DFT results

crystal  space group  functional  orientationally averaged static dielectric constant ε(0)  average polar optical phonon energy ħω_po [meV]  mean phonon frequency [meV]
cubic AlGa7Sb8  F-43m, No. 216  DFT (r2SCAN)  15.5  30  19
monoclinic Ag3P11  Cm, No. 8  DFT (r2SCAN)  11.0  20  32